Calculated properties

r2SCAN with hybrid band edges gives InGaAs2 covered by a-AlO1.09N0.27 (remark: a learned potential made the glass; this method failed its lab check) an electron barrier of 2.731 eV and a hole barrier of 2.672 eV.
r2SCAN+rVV10 with HSE06 band edges gives the hexagonal NdGa2(10-12)/tetragonal CdZnTe2(100) [zincblende (110)] contact (remark: this method failed a lab check: a barrier's change between two metals on one substrate; 4f levels left out) an electron barrier of 0.22 eV and a hole barrier of 1.31 eV.
r2SCAN+rVV10 with HSE06 band edges predicts that the hexagonal V2AlC(0001)/orthorhombic CsCuO(110) contact (remark: this method failed a lab check: a barrier's change between two metals on one substrate) has an electron barrier of 1.58 eV and a hole barrier of 0.61 eV.
r2SCAN+rVV10 with HSE06 band edges gives the pyrite-type PdSb2(100)/cubic ScNiBi(100) contact (remark: this method failed a lab check: a barrier's change between two metals on one substrate) an electron barrier of 0.34 eV and a hole barrier of -0.13 eV.
r2SCAN+rVV10 with HSE06 band edges gives the orthorhombic CaAg(001)/tetragonal CuInSe2(110) contact (remark: this method failed a lab check: a barrier's change between two metals on one substrate) an electron barrier of -0.17 eV and a hole barrier of 0.92 eV.
r2SCAN+rVV10 with HSE06 band edges predicts that the γ′-Cu3Al(001)/rock-salt KH(100) contact (remark: this method failed a lab check: a barrier's change between two metals on one substrate) has an electron barrier of 0.71 eV and a hole barrier of 3.80 eV.
r2SCAN+rVV10 with HSE06 band edges gives the orthorhombic NiGe(001)/4H SiC(11-20) contact (remark: this method failed a lab check: a barrier's change between two metals on one substrate) an electron barrier of 1.32 eV and a hole barrier of 1.82 eV.
r2SCAN with HSE06 band edges predicts that VPt on Si(111) (remark: this method failed its lab check) has an electron barrier of 0.51 eV and a hole barrier of 0.61 eV.
r2SCAN+rVV10 with HSE06 band edges predicts that Bi(0001) on CeO2(111) (fluorite structure) has an electron barrier of 0.95 eV.
r2SCAN+rVV10 with HSE06 band edges gives P4/mbm Hf3Si2(100) on I-42d CuAlS2(101) (remark: this method failed a lab check: a barrier's change between two metals on one substrate) an electron barrier of 1.33 eV and a hole barrier of 1.80 eV.
r2SCAN with hybrid band edges predicts that GaN covered by a-Zn0.6Ti0.4O1.4 (remark: a learned potential made the glass; this method failed a lab check: barrier for electrons) has an electron barrier of 0.697 eV.
r2SCAN+rVV10 with HSE06 band edges predicts that 1L GaSe/As(01-12) (remark: this method failed a lab check: a barrier's change between two contacts, against spectra) has an electron barrier of 1.064 eV and a hole barrier of 1.924 eV.
r2SCAN+rVV10 with HSE06 band edges predicts that P6/mmm SrAg5(0001) on P63/mmc Na3As(0001) (remark: this method failed a lab check: a barrier's change between two metals on one substrate) has an electron barrier of 0.06 eV and a hole barrier of 0.66 eV.
r2SCAN with HSE06 band edges predicts that the Zr2Ni/ZnO(000-1) contact (remark: this method failed its lab check) has an electron barrier of -0.07 eV and a hole barrier of 2.57 eV.
r2SCAN with HSE06 band edges predicts that La on In2AsP(110) (remark: this method failed a lab check: a barrier's change between two contacts on one III–V crystal; this method failed a lab check: a barrier's change between two nitrides or other such compounds on Si or Ge) has an electron barrier of 0.05 eV and a hole barrier of 0.70 eV.
r2SCAN with HSE06 band edges predicts that the ScNi/BeTe(001) contact (remark: this method failed its lab check) has an electron barrier of 1.43 eV and a hole barrier of 0.98 eV.
r2SCAN with HSE06 band edges gives the Nb3Te/AlGaN2(0001) contact (remark: this method failed its lab check) an electron barrier of 1.30 eV and a hole barrier of 2.88 eV.
r2SCAN+rVV10 with HSE06 band edges gives the hexagonal PtSb(10-10)/hexagonal WSe2(0001) contact (remark: this method failed a lab check: a barrier's change between two metals on one substrate) an electron barrier of 0.88 eV and a hole barrier of 0.54 eV.
r2SCAN with HSE06 band edges gives Rh on CdSe(000-1) (remark: this method failed a lab check: a barrier's change between two contacts on one III–V crystal; this method failed a lab check: a barrier's change between two nitrides or other such compounds on Si or Ge) an electron barrier of 0.24 eV and a hole barrier of 1.17 eV.
r2SCAN+rVV10 with HSE06 band edges predicts that a Cu(111) coating on BN(0001) (layered boron nitride structure) has an electron barrier of 3.44 eV.
r2SCAN with hybrid band edges predicts that GaN covered by a-Al0.9In0.1O1.5 (remark: a learned potential made the glass; this method failed a lab check: barrier for electrons) has an electron barrier of 1.355 eV.
r2SCAN+rVV10 with HSE06 band edges predicts that I-4 Ni3P(101) on Pnma SrCaSi(100) (remark: this method failed a lab check: a barrier's change between two metals on one substrate) has an electron barrier of 0.58 eV and a hole barrier of 0.26 eV.
r2SCAN+rVV10 with HSE06 band edges gives 1L GaS/ZrC(100) (remark: this method failed a lab check: a barrier's change between two contacts, against spectra) an electron barrier of 0.439 eV and a hole barrier of 2.835 eV.
r2SCAN with HSE06 band edges predicts that the Ta2AlC/InGaP2(110) contact (remark: this method failed its lab check) has an electron barrier of 0.56 eV and a hole barrier of 1.17 eV.